Computed values

Compound & Space group & Functional & Result \\
\hline
CoNbSi & Imma & MACE-MPA-0 (machine-learned potential) & G_Hill 131.1 GPa; modulus of elasticity (Hill average) 338.5 GPa; Poisson's ratio νH in the Hill approximation 0.291; polycrystalline longitudinal sound velocity 7.626 km s⁻¹; shear sound speed (polycrystalline) 4.140 km s⁻¹; Debye temperature from elastic constants 584.5 K \\
Li2IrHg & I4/mmm & PET-OMat-S (machine-learned potential) & G_Hill 36.28 GPa; modulus of elasticity (Hill average) 95.46 GPa; c11 143.8 GPa; c12 118.8 GPa; c13 60.62 GPa; c33 83.46 GPa \\
Au6In5 & C2/m & MACE-MPA-0 (machine-learned potential) & G_Hill 11.10 GPa; modulus of elasticity (Hill average) 31.43 GPa; Poisson's ratio νH in the Hill approximation 0.416; polycrystalline longitudinal sound velocity 2.534 km s⁻¹; shear sound speed (polycrystalline) 0.959 km s⁻¹; Debye temperature from elastic constants 115.7 K \\
Nb4Hf3N7 & C2/m & MACE-MPA-0 (machine-learned potential) & G_Hill 101.2 GPa; modulus of elasticity (Hill average) 272.7 GPa; Poisson's ratio νH in the Hill approximation 0.347; polycrystalline longitudinal sound velocity 6.433 km s⁻¹; shear sound speed (polycrystalline) 3.114 km s⁻¹; Debye temperature from elastic constants 462.7 K \\
ZnCd3S2Te2 & R3m & Stillinger-Weber (force field) & G_Hill 27.65 GPa; modulus of elasticity (Hill average) 70.79 GPa; c11 88.88 GPa; c12 33.75 GPa; c13 34.13 GPa; c33 102.5 GPa \\
In4NP3 & P3m1 & PBEsol & G_Hill 30.60 GPa; modulus of elasticity (Hill average) 80.64 GPa; c11 113.2 GPa; c12 54.71 GPa; c13 46.62 GPa; c33 143.9 GPa \\
Ag7Ni & I4/mmm & MACE-MPA-0 (machine-learned potential) & G_Hill 29.62 GPa; modulus of elasticity (Hill average) 80.04 GPa; c11 110.8 GPa; c12 79.27 GPa; c13 79.32 GPa; c33 108.4 GPa \\
cobalt(III) bromide & C2/m & rev-vdW-DF2 & G_Hill 13.75 GPa; modulus of elasticity (Hill average) 34.84 GPa; Poisson's ratio νH in the Hill approximation 0.267 \\